Calculated properties

- In2Ga6AsPSb6 [Imm2]: hybrid DFT (HSE06) energy of mixing from InGa3PSb3 and InGa3AsSb3 in the Amm2 structure 0.364 meV/atom
- Yb2Pd2In [P4/mbm], In-site Mg, 1 of 6 replaced: r²SCAN+SOC (remark: doubtful: the average over energy may be far from the value at the Fermi level itself, and can even change the other way) density of states within about 0.4 eV of the Fermi level 4.048 states/eV per atom